DFT results

- gaseous Ti(CF3)4, name: tetrakis(trifluoromethyl)titanium: ωB97M-V//ωB97X-D3(BJ) (remark: not checked against measurements; DFT may falsely share the charge between the ion's pieces) adiabatic ionization potential (cation consists of loosely bound fragments) 4.04 eV
- hydroxylated α-Al2O3 (0001) with a bridging OH density of 15.3 nm⁻², reaction O-H* + GeF4 → O-GeF3* + HF (first ligand exchange), computational cell spanning 1.37 nm^2: rev-vdW-DF2//r2SCAN+rVV10 (remark: not checked against measurements) reactant adsorption energy (negative if bound) -1.30 eV, final-state energy with the by-product desorbed, referenced to the isolated reactants -0.35 eV, reaction energy ΔE at the best site sampled, with reactants and products at infinite separation -0.88 eV, energy of reaction with all products still adsorbed, relative to the isolated reactants -0.95 eV, E_des of the gas-phase product 0.59 eV
- Al adatom on Ni(100): RPBE energy change for site exchange with a surface atom -0.238 eV
- splitting of surface-bound Ta(CH3OH)(CH3O)4(NH2) into surface-bound Ta(CH3O)4(NH2) and CH3OH on the nitrogen-terminated (10-11) face of the epsilon phase of TaN: optB88-vdW//rev-vdW-DF2 (remark: the same calculation in rev-vdW-DF2 missed its lab check) ETS − EIS, with the adsorbed reactant as initial state 0.31 eV
- initially bare MgO(100), then modified (O replaced by 2 F: 5.7 per nm²), recoil ejection of Mg from the surface, kick along the outward normal to the Mg atom, which has 3 Mg-O and 2 Mg-F bonds to the surface and lies 2.27 Å below the highest atom, 1.41 nm² cell at 0 K, one trajectory after a recoil of 13.92 eV: r2SCAN molecular dynamics force on magnesium directed back towards the surface at 51.69 fs 1.53 eV/Å, force on magnesium directed back towards the surface at 65.86 fs 0.92 eV/Å, force on magnesium directed back towards the surface at 82.29 fs 0.36 eV/Å, force on magnesium directed back towards the surface at 100 fs 0.22 eV/Å, force on magnesium directed back towards the surface at 118 fs 0.21 eV/Å
- acac elimination, SiI3OC(CH3)(CHC(CH3)(O))* → acac* + SiI3*, on Ni/Si-terminated NiSi(010) (b < a < c axis convention), acac: acetylacetonate: harmonic transition-state theory on optB88-vdW//rev-vdW-DF2 (remark: the same calculation in rev-vdW-DF2 missed its lab check on barriers; it probably has a faster way to split; only an estimate, as no saddle converged) log10 of the reactive sticking probability at 300 °C 0.0
- Zr substituting for Hf at the (110) twin boundary in monoclinic HfO2, substituting for Hf 3.6 Å from the boundary plane, charge 0, one solute atom per 1.15 nm²: r²SCAN (remark: not checked against measurements) segregation energy relative to a substitutional site in bulk HfO2 (negative = favorable segregation) 0.00 eV
- the aqueous cleavage of the Ge-O bond of GeF3-OSi(OH)3 (a cluster model of a silicate of Ge) by H3PO4, 3 further explicit waters, etchant at 1 mol/L, associative path: LC-ωPBE-D3(BJ)/SMD//B3LYP-D4 (remark: this method missed its lab check; the change with temperature is unreliable) per-bond log10 TST rate (rate in s⁻¹) for 1 M etchant at T = 80 °C 4.6, per-bond log10 TST rate (rate in s⁻¹) for 1 M etchant at T = 160 °C 6.0
- adsorbate-free W (110) facet, surface W atom (bonded to 10 W, and to N of the adsorbate; 0.1 Å above the adsorbate-free surface's top heavy atom) beside intact adsorbed trimethyl(pyrrolidino)silane, surface concentration Γ = 0.88 nm⁻²: r2SCAN ΔSCF on r2SCAN+rVV10 geometries (remark: its lab check passed, but had no case like this) binding energy of the W 4f7/2 photoemission line (zero at the Fermi level, calibrated using one measured line) 31.35 eV, W 4f7/2 chemical shift referenced to the substrate's own W 4f7/2 line -0.05 eV, W 4f7/2 BE shift from the substrate line (initial-state part only) 0.14 eV, W 4f7/2 core-level shift from the substrate line (final-state part only) -0.19 eV
- 4H-SiC(0001) with a single hydrogen atom chemisorbed on each first-layer Si atom, etch step (*C)3Si• + SF4(g) → (*C)3SiF + SF3(g) (the dangling bond taking F from SF4), lateral cell size: 0.98 nm²: HSE06-D3(BJ)//r2SCAN+rVV10 (remark: not checked against measurements; a structure isn't fully relaxed; on the hexagonally stacked one of this polytype's two terraces) ΣE(isolated products) − ΣE(isolated reactants) -2.52 eV, desorption energy E_des of the volatile product 0.25 eV
- CoSi2 (Fm-3m), Ga on Si's site, rich limits set by the pure elements or spontaneous vacancies, ignoring other compounds: RPBE on r2SCAN geometries (remark: not checked against measurements) Ga impurity formation energy in the Co-rich limit, referenced to bulk Ga 0.09 eV, Ga impurity formation energy in the Si-rich limit, referenced to bulk Ga 0.71 eV
- Si-rich a-SiN:H with 13 at.% H (Si52N56H16 model), one NH3 molecule: transition-state theory on PBE0-D3(BJ) on r2SCAN+rVV10 geometries (remark: not checked against measurements; the glass is a bond-switching model; for the intact gas, which may also react with the glass; uncertain by an order of magnitude or more; a real film may be far more permeable; in some cells the gas only turns or shifts at the saddle, or a lower path may be missing, or the gas reacts beyond the saddle, or one of the path's saddles is unconfirmed, so the barrier may be too low) log10 P (P in mol m⁻¹ s⁻¹ Pa⁻¹, dilute gas, 200 °C, median of 5 cells) -48.3, log10 P (P in mol m⁻¹ s⁻¹ Pa⁻¹, dilute gas, 400 °C, median of 5 cells) -38.8
- Si(100)-(2×1), with one OH and one H on each dimer, and every OH on the same side of the row, band of the symmetric Hf-Cl stretch of Cl bonded to Hf (mixed with the motion of the slab's own bonds; one mode per cell) at the reacting site after the step O-H* + O-HfCl3* → (O)2HfCl2* + HCl (earlier: HfCl4 binds at O-H and loses Cl as HCl), 1.2 nm² cell: rev-vdW-DF2 (remark: the product may have lower forms; less sure, as it couples to atoms that were held) vibrational frequency in the harmonic approximation 363 cm^-1
- SiH3CH3 adsorbed on Si-terminated MnP-type RhSi(011) (axes b < a < c) precovered with 20.2 Rh per nm², periodic surface cell of 1.58 square nanometres: rev-vdW-DF2 (remark: this method missed its lab check on clean surfaces; it may split as it lands) Ead (negative = bound) -1.21 eV, adsorption energy relative to that on the clean surface (positive = destabilized) -0.72 eV
- zincblende Si0.5Ge0.5, Re replacing Si (Re_{Si}), an ordered alloy, charge 0, spin 1/2, about D2d symmetry, nucleus: Si with 4 Ge at 2.40 Å, 7.85 Å from the atom with the most spin, mean of 4 alike: r2SCAN on HSE06 geometries (remark: the isotropic part lacks core polarization) ²⁹Si a_iso 2.18 MHz, anisotropic HF interaction constant b for ²⁹Si (defined by A∥ = a + 2b) 0.16 MHz
- dissociation of adsorbed AlI3 into AlI2* and I* on Al-terminated Al3Ti(110) bearing 8.6 CH3 per nm², periodic surface cell of 1.4 square nanometres: RPBE//rev-vdW-DF2 (remark: the layer has a lower arrangement that the search missed; the layer is metastable; only an estimate, as no saddle converged) apparent activation barrier, referenced to the gas-phase reactant 4.33 eV
- AlN, Ga–B complex (Ga_{Al}–B_{Al}), charge 0, Cs symmetry, local vibrational mode: the only one, mainly a stretch of N-B, in a phonon gap: PBEsol at r2SCAN's lattice (remark: its lab check passed, but had no case like this) vibrational frequency in the harmonic approximation 616 cm^-1
- zinc-blende InP (F-43m), N on P's site next to interstitial H, charge 0, spin 1/2, about C3v symmetry, nucleus: H with 1 N at 1.03 Å, part of the defect, 2.32 Å from the atom with the most spin: DD-PBE0 on HSE06 geometries isotropic component of the ¹H hyperfine tensor -18.2 MHz, ¹H dipolar hyperfine coupling T (A∥ = a_iso + 2T) 17.5 MHz, net unpaired spin inside the atomic Voronoi polyhedron 0.199 electrons
- a-InGaZnO (In:Ga:Zn = 1:1:2), O atom (bonded to 1 In and 2 Ga; 2.67 Å from the defect) at an O vacancy with one H 3.1 Å away (charge -1; as H on metal; the missing O was bonded to 2 Ga and 1 Zn; the metals nearest to the vacant site are In at 1.8 Å, Zn at 2.1 Å, Ga at 2.7 Å, In at 3.0 Å and Ga at 3.1 Å): r²SCAN (remark: not checked against measurements; a learned potential made the glass; it may ionize in a larger cell; metals trap two of the electrons, and in HSE06 such forms are almost never as stable as charge +1; without the cell's charged background, about 0.2 eV higher per unit of positive charge; with the core hole its sign may differ) initial-state chemical shift of the O 1s binding energy from its mean in the defect-free film -0.19 eV, initial-state O 1s core-level binding energy shift relative to the same atom in the defect-free structure 0.10 eV
- amorphous In-Ga-Zn oxide (In:Ga:Zn = 4:2:3), O atom (bonded to 1 In, 2 Ga and 1 Zn; 3.00 Å from the defect) at an O vacancy holding one H (charge -1; as H on metal; the missing O was bonded to 2 In and 1 Ga; nearest metals In at 1.8 Å, In at 1.8 Å, Ga at 2.1 Å, In at 3.1 Å and Ga at 3.2 Å): LAK on r2SCAN geometries (remark: such values missed their lab check; a learned potential made the glass; it may ionize in a larger cell; metals trap two of the electrons, and in HSE06 such forms are almost never as stable as charge +1) ¹⁷O quadrupole coupling C_Q (eQV_zz/h) -3.45 MHz
- aqueous reaction ZrF3-OSi(OH)3 + HCl (Zr–O cleavage, Zr silicate cluster model), pathway with the new ligand coordinating to the metal first, 3 additional explicit waters, preformed etchant complex at 1 mol/L: PBE0-D3(BJ)/SMD//B3LYP-D4 (remark: this method missed its lab check; the change with temperature is unreliable; the metal has fewer neighbors than in many solids, so may react far more easily than its film; the metal may hold too few waters; ωB97M-V's barriers on metals are below measured ones; forms with a further bridge, which can be much lower, were left out) log10 of the reaction rate per bond in 1/s from the Eyring equation at 80 °C with the preassociated etchant complex at 1 M 6.0
- BH3 adsorbed on Mo(110) precovered with 2.7 N(CH3)2 per nm², 1.12 nm² cell: rev-vdW-DF2 (remark: this method missed its lab check on clean surfaces) Ead (negative = bound) -3.02 eV, adsorption energy relative to that on the clean surface (positive = destabilized) -0.05 eV
- cubic BAs (F-43m), Cr on B's site, net spin 2 μB at charge +1 and 3 μB at charge 0: DD-r2SCAN (remark: may be a broken-symmetry spin state; such values missed their lab check) vertical transition energy for radiative electron capture, initial charge state +1 1.31 eV, vertical photoionization energy for electron emission from charge state 0 1.70 eV, vertical emission energy for recombination of a valence band hole with the defect in charge state 0 0.18 eV, vertical optical ionization energy, hole to the valence band, initial charge state +1 0.57 eV
- antimony-doped 2H-WSe2 (P63/mmc) at a doping concentration of 2.0×10²¹ cm⁻³ (6.25% of Se sites), non-SOC calculation, bulk layered phase, ordered array of charge-neutral dopants, undoped lattice constants from r2SCAN+rVV10: r2SCAN on r2SCAN+rVV10 geometries (remark: not checked against measurements) rigid-band EV − EF of the undoped host at the same hole density 0.456 eV, Fermi-level DOS of the undoped crystal in the rigid-band approximation (RBA) at the same hole density p 1.2e+22 per eV per cm³
- SiO2 on 4H-SiC(11-20), added Si atom (bonded to 4 Si at 2.16 to 2.25 Å; 6.9 Å into the 4H-SiC from the interface) at Si on C's site (charge +1; spin moment 1 μB; 6.9 Å into the 4H-SiC from the interface) in a stack: HSE06 (remark: one small model of the interface) ground-state Si partial charge from intrinsic atomic orbitals -0.12 e
- ligand redistribution WH3Cl2(g) + BH3(g) → WH4Cl(g) + BH2Cl(g): collision-limit rate theory on ωB97M-V//ωB97X-D3(BJ) (remark: not checked against measurements; no saddle was found, and the real rate may be far lower; the pair may be trapped as a complex; strong spin-orbit coupling is left out) log10 of an upper limit on the reaction probability per collision at 100 °C in the high-pressure limit -6.3, log10 of an upper limit on the reaction probability per collision at 200 °C in the high-pressure limit -4.8, log10 of an upper limit on the reaction probability per collision at 300 °C in the high-pressure limit -3.8, log10 of an upper limit on the reaction probability per collision at 400 °C in the high-pressure limit -3.1
- N on Si's site with added H near the interface of pseudomorphic Si0.75Ge0.25 on Si(001), d_int = 7.9 Å (in Si0.75Ge0.25, from interface #1): r²SCAN (remark: one site in one model; not checked against measurements) binding energy Eb referenced to an isolated H atom, positive for a bound state, with the defect charge unchanged at +1 2.25 eV, binding energy Eb referenced to an isolated H atom, positive for a bound state, with the defect charge unchanged at -1 2.11 eV
- hydroxylated monoclinic ZrO2(-111), with 4.5 bridging OH per nm², surface O atom (bonded to 3 Zr, and to Si of the adsorbate; 0.6 Å below the adsorbate-free surface's top heavy atom) beside intact adsorbed Si2Cl6, coverage 0.75 per nm²: r2SCAN ΔSCF on r2SCAN+rVV10 geometries (remark: its lab check passed, but had no case like this; partly dissociated, with a bond stretched by over 18%; a bond of the surface opens) O 1s BE (vs. E_vac of the adsorbate-free surface, one-point calibration to experiment) 535.54 eV, O 1s chemical shift referenced to the substrate's own O 1s line 0.88 eV, O 1s BE shift from the substrate line (initial-state part only) 0.55 eV, O 1s core-level shift from the substrate line (final-state part only) 0.33 eV
- GaN (P63mc), recoiling N atom, wurtzite structure, bonded to 4 Ga, 192-atom cell at 0 K, kicked along [-1 0.57 0.43 0.55], 33° from pointing at a bonded neighbour, on a line that passes 1.1 Å from the Ga atom 1.6 Å ahead, one trajectory after a recoil of 17.2 eV: r2SCAN molecular dynamics recoil atom kinetic energy after 293.11 fs 0.04 eV, recoil atom kinetic energy after 440.48 fs 0.02 eV
- Si3Ge (P-4m2) with Pb on 1.04% of the Si sites (3.8×10²⁰ cm⁻³), ordered alloy, periodic array of neutral dopants, site beside 2 Si and 2 Ge, at the undoped r2SCAN lattice, site symmetry mm2, no spin-orbit coupling: LAK on r2SCAN geometries (remark: not checked against measurements; another form is close in energy, and other methods may prefer it) height of the conduction valley at 0.33 of the Γ-to-Z distance above the conduction band minimum in the pristine host 0.156 eV, doping-induced change in the energy of the conduction valley at 0.33 of the way along Γ→Z relative to the CBM -0.003 eV
- ordered Hf0.5Zr0.5O2 (P2_1, no. 4), Pd replacing Zr (Pd_{Zr}), ordered phase of the alloy: DD-RSH-CAM (remark: this charge state isn't settled) nearest-neighbor Pd-O distance (charge state +4) 1.91 angstrom, off-centre displacement of the Pd atom at charge +4 0.47 angstrom, nearest-neighbor Pd-O distance (charge state +2) 1.92 angstrom, off-centre displacement of the Pd atom at charge +2 0.32 angstrom, nearest-neighbor Pd-O distance (charge state 0) 1.94 angstrom, off-centre displacement of the Pd atom at charge 0 0.35 angstrom
- wet-etch cleavage of the Si-C bond of SiF3-CH2NH2 by F⁻ in water (cluster stand-in for an as-deposited or plasma-exposed low-k film), explicit solvation by 3 further H2O, 1 mol dm⁻³ etchant, by an associative mechanism: ωB97M-V/SMD//B3LYP-D4 (remark: this method missed its lab check) gas-phase electronic contribution to ΔG‡ at 25 °C 87.9 kJ mol⁻¹, continuum solvation contribution to ΔG‡ at 25 °C 32.5 kJ mol⁻¹, contribution of the zero-point energy change to the free energy of activation at 25 °C -9.7 kJ mol⁻¹, ΔH_therm contribution to ΔG‡(25 °C) -1.1 kJ mol⁻¹, entropy term (-TΔS) of the free energy barrier at 25 °C 2.9 kJ mol⁻¹